DFT results

1. Sn₂ZrSe₅Te in P3m1: rev-vdW-DF2 electronic density of states near the Fermi level (within about 0.2 eV) 0.197 states/eV per atom
2. Lu2AlSi2 in Immm: AM05 electronic density of states near the Fermi level (within about 0.2 eV) 0.446 states/eV per atom
3. MnCoPtAu6 in Cm: r2SCAN electronic density of states near the Fermi level (within about 0.2 eV) 0.368 states/eV per atom, spin polarization around the Fermi energy -25.39 %, maximum site-projected spin moment 4.338 Bohr magnetons
4. Nb2TaMo in Fm-3m, on the lattice of Nb2WMo: MS1 electronic density of states near the Fermi level (within about 0.2 eV) 1.014 states/eV per atom, avg. Fermi velocity vF 6.246 10⁵ m/s
5. Ni₄Rh in I4/m: r2SCAN electronic density of states near the Fermi level (within about 0.2 eV) 1.084 states/eV per atom, spin polarization around the Fermi energy -74.41 %, maximum site-projected spin moment 0.819 Bohr magnetons
6. CaCu5-type lanthanum pentanickel: BEEF-vdW electronic density of states near the Fermi level (within about 0.2 eV) 0.982 states/eV per atom, spin polarization around the Fermi energy -42.83 %, maximum site-projected spin moment 0.360 Bohr magnetons
7. bismuth-IV, -3% uniaxial strain along [010], other dimensions held: PBEsol+D3(BJ) electronic density of states near the Fermi level (within about 0.2 eV) 0.549 states/eV per atom
8. Li₇Cu in C2/m: HSE06 (remark: doubtful: the k-mesh, or the interpolation on it, may be too coarse) electronic density of states near the Fermi level (within about 0.2 eV) 0.365 states/eV per atom
9. CoPd3 in R-3m: HSE06 electronic density of states near the Fermi level (within about 0.2 eV) 0.387 states/eV per atom, spin polarization around the Fermi energy -40.02 %, maximum site-projected spin moment 2.353 Bohr magnetons; vs measured: CoPd3 (phase not stated): ordered moment 1.92 μB (for Co, neutron diffraction)
10. InBP₂ in P3m1: SCAN+rVV10 electronic density of states near the Fermi level (within about 0.2 eV) 0.099 states/eV per atom
11. PdNiSn2 in P4mm, +3% biaxial strain in the (001) plane: r2SCAN electronic density of states near the Fermi level (within about 0.2 eV) 0.407 states/eV per atom, avg. Fermi velocity vF 5.727 10⁵ m/s, strain energy 18.34 meV atom⁻¹, ⟨σ∥⟩ (tension positive) 5.173 GPa
12. NbSn₂Se₂S₄ in C2/m, -1.5% biaxial strain in the (001) plane: HSEsol electronic density of states near the Fermi level (within about 0.2 eV) 0.158 states/eV per atom
13. Mo3SSe3Te2 in Cm: r2SCAN+rVV10 electronic density of states near the Fermi level (within about 0.2 eV) 0.531 states/eV per atom
14. Au₇Ge in Fm3̄m: PBEsol (remark: doubtful) electronic density of states near the Fermi level (within about 0.2 eV) 0.315 states/eV per atom
15. BaIrSn in P4/nmm, on the lattice of BaIrGe: HSE06 electronic density of states near the Fermi level (within about 0.2 eV) 0.531 states/eV per atom
16. CuNiO2 in I4122, +3% biaxial strain in the (100) plane: HSE06 electronic density of states near the Fermi level (within about 0.2 eV) 0.320 states/eV per atom, strain energy 11.19 meV atom⁻¹, ⟨σ∥⟩ (tension positive) 6.109 GPa